* underdense amorphous InGaZnO4 of density 5.24 g/cm³, Zn atom (neighbours O at 1.94, 2.06 and 2.17 Å; H at 1.61 Å; nearest metal Zn at 2.89 Å; 1.61 Å from the defect) at an O vacancy holding two H (charge 0; as two H on metals; the missing O was bonded to 2 Ga and 2 Zn; nearest metals Ga at 1.8 Å, Zn at 2.1 Å, Ga at 2.7 Å, Zn at 2.7 Å and Zn at 3.6 Å): LAK on r2SCAN geometries (remark: such values missed their lab check; a learned potential made the glass; includes a lasting rearrangement of the glass) electric quadrupole interaction constant C_Q(⁶⁷Zn) 25.4 MHz, quadrupole asymmetry parameter η 0.73